Task: estimate the r2SCAN-L result for Sc6TeO12 [R-3] (element: O).
Answer: mean ¹⁷O NMR shielding constant -109 ppm and σ(¹⁷O) spread between sites 166 ppm